Calculated properties

With HSE06 hybrid DFT, we obtain for K2TlBr3(001) surface (No. 71) (13.9 Å thick layer) a specific surface energy of 0.2 J/m2.

Calculations on FeCoPtNi (No. 160) with HSE06 hybrid DFT yield a computed band-gap energy of 0.0 eV.